When the reaction GeH2(g) → GeH2* (addition to dangling bonds; the Ge atom bridges the two sites) at two neighbouring atoms of a step's edge (bare Si and bare Si) on Si(001)-(2×1) with SB steps lacking rebonded edge atoms and H passivation away from the reaction site (surface supercell of 4.73 nm²) is calculated with rev-vdW-DF2//r²SCAN+rVV10 (remark: not checked against measurements; a structure isn't fully relaxed; one of the step's bonds has already formed), the adsorption energy before reaction (negative if bound) is -1.85 eV.
We ran RPBE//r²SCAN+rVV10 on the reaction O-SiMe2(NMe2)* + NH2 → O-SiMe(NMe2)(CH2)* + NH3 (hydrogen abstraction by a radical; following O-H* + SiMe2(NMe2)2 → O-SiMe2(NMe2)* + HNMe2; the grafted Si is bonded to one O of the surface) on hydroxylated (101) surface of α-cristobalite SiO2, 4.9 OH nm⁻², all single silanols (surface supercell of 1.63 nm²) (remark: not checked against measurements) and found that its adsorption energy before reaction (negative if bound) is -0.03 eV, its reaction energy (from the separated reactants to the separated products) is -0.31 eV, its reaction energy (from the separated reactants to the adsorbed products, before desorption) is -0.29 eV and its desorption energy of the gaseous product is -0.01 eV.